Computed values

At the mBEEF level, LaYTi₂O₆ (P4/mmm, no. 123) shows a density of states within about 0.2 eV of the Fermi level of 0.444 states/eV per atom. According to GFN1-xTB (tight binding), WTiS4 (Cm) (remark: doubtful: it relaxed to a cell whose proportions differ from the given one's by over 8%) has a volume of 16.7 Å³/atom.